First-principles data

1. VS2H (space group R3m): rMS-RPBEl (remark: doubtful: it includes the strain energy of another functional's geometry) E_f -0.49 eV per atom